First-principles data

Calculations on MoNbCu3Al3 (P4mm) with DFT-HSE06 yield a ΔHf of -0.02 eV/atom.
Calculations on Ga3InAs2Sb2 (Pmm2) with DFT-PBEsol yield a ΔHf of -0.15 eV/atom.
Calculations on SrYAgSe3 (Cmcm) with DFT-r2SCAN yield a ΔHf of -1.75 eV/atom.
Calculations on Au4ZnGe2 (P4/mmm) with r2SCAN+SOC (remark: doubtful: it includes the strain energy of another functional's geometry) yield a ΔHf of 0.08 eV/atom.
With DFT-HSE06, we obtain for YAgS2 (P2/m) a ΔHf of -1.55 eV/atom.
With rVV10, we obtain for SrPtGa2 (R-3m) (remark: doubtful: it includes the strain energy of another functional's geometry) a ΔHf of -0.63 eV/atom.
Calculations on Hg4Te3Se (P-43m) with optB88-vdW yield a ΔHf of -0.16 eV/atom.
Calculations on AgLi4NBr2 (R-3m) with DFT-r2SCAN yield a ΔHf of -0.81 eV/atom.
With MACE-MPA-0 (machine-learned potential), we obtain for NaCl2 (I4/mmm) a ΔHf of -1.31 eV/atom.
Calculations on Ca2CdSO6 (R-3) with SCAN+rVV10 yield a ΔHf of -2.11 eV/atom.
Calculations on In3Ga2PAs4 (Imm2) with PET-OMat-S (machine-learned potential) yield a ΔHf of -0.26 eV/atom.
With RPA@PBEsol, we obtain for TaFeIrZn (F-43m) (remark: doubtful: it includes the strain energy of another functional's geometry) a ΔHf of -0.38 eV/atom.
Calculations on Sr5N2S2 (C2/m) with DFT-PBEsol yield a ΔHf of -1.27 eV/atom.
Calculations on Sc6Al2CN (Fm-3m) with DFT-r2SCAN yield a ΔHf of -0.99 eV/atom.
Calculations on Cd2Be3S2Te3 (R3m) with DFT-r2SCAN yield a ΔHf of -0.53 eV/atom.
With DFT-PBEsol, we obtain for Mg5SeS2Te2 (Imm2) a ΔHf of -1.12 eV/atom.